{"compound": "GaSi₃Sn₄Bi₄", "space_group": "Cm, #8", "method": "hybrid DFT (HSE06)", "remark": "doubtful", "mixing energy relative to GaSnBi and SiSnBi in the I4mm structure [meV per atom]": -0.001}